[PBEsol+D3(BJ)] monoclinic ZnAgRbS₂ in C2/c, monoclinic (remark: doubtful: it includes the strain energy of another functional's geometry): E_form = -0.76 eV atom⁻¹
[DFT-LDA] orthorhombic Ba₄SiGeO₈ in Pmn2₁, orthorhombic (remark: doubtful: it includes the strain energy of another functional's geometry): E_form = -3.09 eV atom⁻¹
[PET-OMAD-S (machine-learned potential)] tetragonal InZrSi₂ in P4/mmm, tetragonal: E_form = -0.20 eV atom⁻¹
[r²SCAN] trigonal ZnLiSBr in P3m1, trigonal: E_form = -1.35 eV atom⁻¹
[GGA-PBEsol] orthorhombic VTi₃CN in Imm2, orthorhombic: E_form = -1.00 eV atom⁻¹
[GGA-PBEsol] tetragonal RuW in P4/nmm, tetragonal: E_form = 0.13 eV atom⁻¹
[HSE] Cd2ZnSSe2 in P3m1: E_form = -0.78 eV atom⁻¹
[r²SCAN] Al4PAs2Sb in R3m: E_form = -0.52 eV atom⁻¹
[r²SCAN] tetragonal AlIr₄Ti₅ in P4/mmm, tetragonal: E_form = -0.78 eV atom⁻¹
[SevenNet-0 (machine-learned potential)] KPS in P21/m: E_form = -0.71 eV atom⁻¹
[RPA@r2SCAN] SiWCN in P3m1: E_form = -0.04 eV atom⁻¹
[r²SCAN] cubic FeLuSr₂O₆ in Fm3̄m, cubic (remark: not the ground state): E_form = -2.75 eV atom⁻¹
[r²SCAN] monoclinic Cd₃AsBr₂Cl in Pm, monoclinic: E_form = -0.84 eV atom⁻¹
[vdW-DF-cx] cubic ZnInF₃ in Pm3̄m, cubic: E_form = -2.30 eV atom⁻¹
[DFT-LDA] Zr3Ti5N4 in Imm2 (remark: doubtful: it includes the strain energy of another functional's geometry): E_form = -1.55 eV atom⁻¹
[PET-OMAD-S (machine-learned potential)] TiRu2PtAl2 in Cmmm: E_form = -0.86 eV atom⁻¹
[HSE] hexagonal CuAgV₄C₂ in P6̄m2, hexagonal (remark: doubtful: it includes the strain energy of another functional's geometry): E_form = -0.29 eV atom⁻¹
[GGA-PBEsol] cubic SnCdLi₂ in F4̄3m, cubic: E_form = -0.36 eV atom⁻¹
[PET-OMat-S (machine-learned potential)] tetragonal MoW₂VSi₈ in P4/mmm, tetragonal: E_form = -0.40 eV atom⁻¹
[DFT-LDA] Zr3Sc2Zn in P4/mmm: E_form = -0.09 eV atom⁻¹
[DFT-LDA] orthorhombic TiMoHf₂N₂ in Amm2, orthorhombic (remark: doubtful: it includes the strain energy of another functional's geometry): E_form = -1.35 eV atom⁻¹
[GGA-PBEsol] rhombohedral Al₄InN₄Sb in R3m, rhombohedral: E_form = -0.77 eV atom⁻¹
[r²SCAN] tetragonal Ga₆PtNiCo₄ in I4/mmm, tetragonal: E_form = -0.26 eV atom⁻¹
[AM05] hexagonal RhMo₂C in P6₃/mmc, hexagonal (remark: doubtful: it includes the strain energy of another functional's geometry): E_form = -0.09 eV atom⁻¹